Calculated properties

According to r2SCAN on r2SCAN+rVV10 geometries, one N2 molecule in amorphous Al2O3 (at one cell's bottleneck, centred 0.73 Å from the nearest atom of the undisturbed glass, closest contact N to O 1.95 Å) (remark: not checked against measurements; a learned potential made the glass; bonds of the glass change; for the intact gas, which may also react with the glass; the gas is partly an ion, which semilocal DFT favours; one of the path's saddles is unconfirmed, so the barrier may be too low; a lower path may be missing) has a barrier to permeation (highest point of the easiest path through the glass, relative to the free gas) of 5.29 eV and a barrier to diffusion (highest point of the easiest path through the glass, relative to the lowest site) of 4.27 eV.
According to HSE06 on r2SCAN+rVV10 geometries, a single layer of SnS-type SnSe (at +2% strain along the zigzag axis with the other axis held, in a form with no polar shift, on the polar form's lattice) (remark: not checked against measurements) has an energy relative to the polar form of 73.58 meV per 4-atom cell.
According to B2GP-PLYP-D3(BJ)//ωB97X-D3(BJ), the appearance of Br⁺ from gaseous CBr2 under electron impact (co-products: CBr + 2 e⁻) (remark: this method's mean absolute error is over its lab check's limit) has a thermochemical threshold energy at 0 K of 14.30 eV.
According to HSE06 ΔSCF on r2SCAN geometries, an In atom (with a share of the trapped electrons; neighbours O at 2.18, 2.26, 2.26, 2.34 and 2.43 Å; nearest metal In at 2.80 Å; 2.59 Å from the defect) at interstitial H (charge -1; as a hydroxyl; nearest metals In at 2.6 Å, In at 2.6 Å, Zn at 2.7 Å, In at 2.7 Å and Zn at 2.7 Å) in amorphous In-Zn oxide (In:Zn = 1:1) (remark: not checked against measurements; a learned potential made the glass; the structure isn't a minimum in HSE06; it may ionize in a larger cell; metals trap two of the electrons, and in HSE06 such forms are almost never as stable as charge +1; includes a lasting rearrangement of the glass; without the cell's charged background, about 0.2 eV higher per unit of positive charge) has a core-level In 3d binding-energy shift (relative to its element's mean in the defect-free film) of -0.08 eV.
At the optB88-vdW//rev-vdW-DF2 level, SiH2I2 on Si-terminated NbSi2(10-12) (remark: the same calculation in rev-vdW-DF2 missed its lab check; an adsorbate has partly split; some starts fell apart, so it may be short-lived) shows an adsorption energy (negative if bound) of -1.50 eV and a formation energy (against HI(g), SiH4(g) and H2(g)) of -2.87 eV.
At the LDA level, polar orthorhombic (Pca21) ZrO2 with Si on 6.25% of the cation sites ((001) film at -2% biaxial strain, one quasi-random Zr30Si2O64 cell, uniform polarization reversal through the tetragonal structure) (remark: the same calculation in r2SCAN+rVV10 missed its lab check; real films switch at far lower fields) shows an intrinsic coercive field from the path's steepest slope (forward) of 18.0 MV/cm and an intrinsic coercive field from the path's steepest slope (backward) of 14.4 MV/cm.
At the r2SCAN on r2SCAN+rVV10 geometries level, a Ge atom (bonded to 2 Cl, and to O of the surface) of intact adsorbed GeCl2 on α-cristobalite SiO2 (101) with silanol number α_OH = 4.9 nm⁻² (single silanols) (coverage 0.61 per nm²) shows a Bader charge of Ge (ground state) of 1.17 e, a Bader charge of Ge (with the core hole, counting its charge) of 1.50 e and an adsorbate's gain of Bader electrons with the core hole (which overstates the charge transfer) of 0.18.
According to LDA, wurtzite AlN with Y on 25% of the cation sites, with the dopants filling whole columns along c (stress-free, Al36Y12N48 cell) has a static permittivity perpendicular to c (at fixed strain) of 10.46 and a static permittivity along c (at fixed strain) of 12.34.
According to HSE06//r2SCAN+rVV10, the H-terminated Si(111) surface, one H atop each top Si atom, after Br substitution of 0.9 H nm⁻² (1.15 nm² cell) (remark: r2SCAN+rVV10 missed its lab check on level shifts) has a highest occupied level of the slab (relative to vacuum) of -5.36 eV and a lowest unoccupied level of the slab (relative to vacuum) of -3.65 eV.
At the PBE0-D3(BJ)//ωB97X-D3(BJ) level, the product complex of the gas-phase abstraction TaH3Cp2 + OH → TaH2Cp2 + H2O (doublet) (remark: not checked against measurements; strong spin-orbit coupling is left out) shows an enthalpy at 298 K relative to the separated reactants of -248.3 kJ/mol.
At the r²SCAN level, the B_i defect in titanium monoaluminide in P4/mmm, No. 123 (most stable site, B next to 2 Al and 4 Ti) (remark: run without spin, though r2SCAN would give the crystal moments; rough, from a coarse k-mesh) shows a relaxation volume of 9.5 Å³.
At the PBE0-D4//rev-vdW-DF2 level, WOCl4 as a crystalline solid (chain structure, space group I4, 1 formula unit per primitive cell) (remark: the same calculation in rev-vdW-DF2 missed its lab check on differences between like compounds; melting and decomposition are ignored) shows a log10 of the vapor pressure in Pa (25 °C) of -1.6, a log10 of the vapor pressure in Pa (75 °C) of 0.8, a log10 of the vapor pressure in Pa (125 °C) of 2.7, a log10 of the vapor pressure in Pa (175 °C) of 4.1 and a sublimation temperature at a vapor pressure of 1 Torr of 382 K.
At the r2SCAN+rVV10 level, a freestanding AlN thin film with (10-10) orientation and 4 cation layers derived from the wurtzite structure (P63mc) (bare) (remark: not checked against measurements) shows a polar displacement in the film's middle as a share of the bulk's (along the bulk's direction) of 105 %, a polar displacement of the cations relative to the anions in the film's middle (in-plane magnitude) of 0.616 Å and a polar displacement of the cations relative to the anions in the film's middle (out-of-plane magnitude) of 0.000 Å.
At the rev-vdW-DF2 level, the reaction AlH(N(CH3)3)* → AlH* + N(CH3)3* on Ru(0001) shows a Al-N distance in the transition state (breaking bond) of 3.30 Å, a magnitude of the transition state's imaginary frequency (rigid slab) of 82 cm-1, a net Bader charge on the adsorbate in the transition state of 0.86 e and a zero-point correction to the forward barrier of -0.09 eV.
According to r²SCAN, the Va_Si defect in iridium monosilicide in Pnma, No. 62 (remark: the crystal distorts easily, so it may depend on the cell; may depend on the cell's size) has a relaxation volume (192-site supercell) of -5.6 Å³ and a distance from the vacant site to the nearest Ir atom of 2.40 Å.
At the HSE06 level, interstitial Al in cubic SrTiO3 in Pm-3m shows a distance from the Al atom to its nearest neighbour, O (charge +3) of 1.77 Å.
According to transition-state theory on rev-vdW-DF2//r2SCAN+rVV10 (no better than guessing on published processes), the initial uptake of tetrakis(dimethylamido)hafnium after the inhibitor butylphosphonic acid (100 Pa; a full layer wherever it stays) on adsorbate-free C54-TiSi2(001) with respect to amorphous HfO2 with 6.7 surface OH groups/nm² (precursor at 10 Pa) (remark: this method missed its lab check on sticking probabilities; first steps on ideal surfaces, not a film's selectivity; one patch of a glass that a learned potential made; the slab has a lower form; this approach missed its lab check on selectivity; uptake on HfO2 is rough; uptake on TiSi2(001) is rough) has a log10 of the uptake rate on TiSi2(001) over that on HfO2 (150 °C) of 2.4 and a log10 of the uptake rate on TiSi2(001) over that on HfO2 (250 °C) of 2.1.
According to r2SCAN-D4//ωB97X-D3(BJ), the gas-phase dissociative electron attachment e⁻ + Ge2 → Ge⁻ + Ge (parent molecule: digermanium) (remark: not checked against measurements; an atom's spin-orbit lowering may be too small) has a thermochemical threshold energy at 0 K of 1.52 eV.
At the HSE06 ΔSCF on r2SCAN geometries level, an In atom (with a share of the trapped electrons; neighbours O at 2.08, 2.16, 2.38 and 2.40 Å; nearest metal Ga at 2.76 Å; 1.81 Å from the defect) at an O vacancy (charge 0; the missing O was bonded to 2 In and 2 Ga; nearest metals Ga at 1.7 Å, In at 1.8 Å, In at 2.4 Å, Ga at 2.5 Å and In at 3.3 Å) in InGaZnO4 in a low-density amorphous state at 5.53 g/cm³ (remark: not checked against measurements; a learned potential made the glass) shows a core-level In 3d binding-energy shift (relative to its element's mean in the defect-free film) of -0.38 eV.
At the HSE06 on r2SCAN geometries level, potassium interstitial in amorphous CaMgSi2O6 (charge +1, mean over cells) (remark: not checked against measurements; a learned potential made the glass) shows a barrier to migrate 10 Å from its lowest site of 2.31 eV.
According to PBEsol, In on Si's site in α-MoSi2 in I4/mmm (remark: not checked against measurements) has a lowest principal value of the elastic dipole (positive if it expands the crystal) of 9.1 eV, a middle principal value of the elastic dipole (positive if it expands the crystal) of 9.1 eV and a highest principal value of the elastic dipole (positive if it expands the crystal) of 18.1 eV.
According to r²SCAN, a Zn atom (bonded to 4 O; 2.48 Å from the defect) at interstitial H (charge -1; as H on metal; nearest metals Zn at 1.7 Å, Zn at 1.8 Å, Zn at 2.5 Å, Zn at 2.6 Å and Zn at 3.0 Å) in amorphous In-Zn mixed oxide with a molar In-to-Zn ratio of 1:3 (remark: such values missed their lab check; a learned potential made the glass; usually not the lowest form at this charge; includes a lasting rearrangement of the glass) has a quadrupole coupling C_Q of ⁶⁷Zn of 21.1 MHz and a field-gradient asymmetry η of 0.75.
According to RPBE ΔSCF on r2SCAN+rVV10 geometries, a surface Ir atom (bonded to 9 Ir, and to O of the adsorbate; 1.2 Å below the adsorbate-free surface's top heavy atom) beside intact adsorbed O3 on (111) surface of iridium with 25% of its fcc hollows occupied by oxygen in a 2×2 superstructure (coverage 0.98 per nm²) (remark: at best metastable, as a reacted form is lower) has a core-level Ir 4f7/2 binding energy (from the Fermi level, calibrated to one measured line) of 60.78 eV and a core-level Ir 4f7/2 binding-energy shift (relative to the substrate's own line) of -0.03 eV.
At the r²SCAN level, amorphous In-Sn oxide (In:Sn = 1:1) (remark: a learned potential made the glass; not checked against measurements) shows a share of linked metal-oxygen polyhedra that share a corner of 69 %, a share of linked metal-oxygen polyhedra that share an edge of 30 % and a share of linked metal-oxygen polyhedra that share a face of 1 %.